Computed values

Q: What does r2SCAN+rVV10 give for a B atom (in a molecule with no bond to the surface; bonded to 3 O) of intact adsorbed B(OEt)3 on OH-terminated α-cristobalite SiO2(101) bearing 4.9 single Si–OH groups per square nanometer (at a coverage of 0.61/nm²)?
A: The smallest bond length d(B–O) is 1.36 Å, the max. B-O bond distance is 1.37 Å and the vertical position with respect to the top non-H surface atom prior to adsorption is 2.1 Å.